First-principles data

[r2SCAN] Ga3AlP4 (space group P-43m), Sb on P's site, an ordered alloy: Bader charge of the Sb atom (defect charge 0) = -0.81 e